Simulation summary

Compound	System	Theory	Remark	Height of O above the clean surface's top atoms [Å]	Displacement of O from the lattice site [Å]	Distance from O to the nearest Si [Å]	Bader charge of O [e]	Largest displacement of a host atom [Å]
O in place of one Mo atom 1.7 Å below the Si-terminated hexagonal MoSi2(10-11) surface	O relaxes off the site	rev-vdW-DF2	metastable, as the impurity lies lower away from the site	0.22	2.37	1.70	-1.59	0.35